{"formula": "monoclinic ordered Sn0.25Ge0.75Se0.75Te0.25", "sg": "#6", "case": "+1.8% shear, axes [100] and [010]", "xc": "SCAN", "calculated VBM–CBM gap [eV]": 0.4}
{"formula": "tetragonal YSc2GaN4 (yttrium scandium gallium nitride)", "sg": "#139", "xc": "r²SCAN", "calculated VBM–CBM gap [eV]": 0.9}